Computed values

[r2SCAN] Mn at the Ir(111)/TiN(111) coincidence interface with Ti-terminated TiN, solute on the most open Ir site, one per 1.02 nm², 16:13 cell match, 13.9° rotation, TiN strain 0.8% and 0.8% (remark: not checked against measurements; an idealized interface, with no sites tried inside the TiN): ΔE_seg (bulk Ir substitutional reference, negative = exothermic segregation) = 0.73 eV
[PBEsol] rutile polymorph of TiO2, (111) film at +3% biaxial strain, space group Cc, the ideal rutile cell's axes a ≤ b, single domain at 0 K and fixed strain (remark: the same calculation in r2SCAN+rVV10 missed its lab check; functionals disagree on how polar it is; the cell is polar, so this may be a frozen ferroelectric's response; r2SCAN+rVV10 missed a lab check of how strain shifts anatase's soft mode; undoped rutile TiO2 comes out much too soft): change in out-of-plane polarization from 0 to 1 MV/cm, for the softer sign of the field = 23.16 μC/cm², energy stored per unit volume at a through-thickness field of 1 MV/cm of the softer polarity = 11.45 J/cm³
[r2SCAN] amorphous InGaZnO4 of low density (4.75 g/cm³), Ga atom (bonded to 4 O at 1.81 to 1.95 Å), defect-free, quenched sample 1 (remark: such values missed their lab check; a learned potential made the glass): ⁷¹Ga C_Q = 24.7 MHz, asymmetry parameter of the nuclear quadrupole interaction = 0.74
[r2SCAN+rVV10] P4mm PbTiO3(001) ferroelectric capacitor with SrO-terminated SrIrO3(001) top and bottom electrodes in short circuit, 17 cation planes thick, ending in TiO2, cubic perovskite SrIrO3 strained to fit the film, abrupt single-domain model, planes counted from the interface that the polarization points away from (remark: not checked against measurements): out-of-plane polar cation–anion displacement in cation layer 1 = 0.22 angstrom, out-of-plane polar cation–anion displacement in cation layer 2 = 0.23 angstrom, out-of-plane polar cation–anion displacement in cation layer 3 = 0.20 angstrom, out-of-plane polar cation–anion displacement in cation layer 4 = 0.23 angstrom, out-of-plane polar cation–anion displacement in cation layer 5 = 0.20 angstrom, out-of-plane polar cation–anion displacement in cation layer 6 = 0.24 angstrom